We ran PET-OMAD-S (machine-learned potential) on Ba2Te2Se3S [Fmm2] (remark: doubtful: the cell and its end members may not have kept one structure) and found that its BaTeSe₂–BaTeS₂ mixing energy (P4mm endmembers as reference) is 5.688 meV/atom.